Simulation summary

r2SCAN+rVV10 predicts that the band of the antisymmetric Si-H stretch of SiH2 bonded to Ge and Si (one mode per cell) at the reacting site after the step Si2H6(g) → Si2H5* + H* (at the two atoms of one dimer (bare Si and bare Ge)) on Si(001)-(2×1) surface terminated with hydrogen except at the reaction site (cell area 2.4 nm²) (remark: the product may have lower forms) has a harmonic wavenumber of 2193 cm-1, an anharmonic wavenumber (Morse estimate) of 2114 cm-1 and a harmonic wavenumber with D in place of H of 1583 cm-1.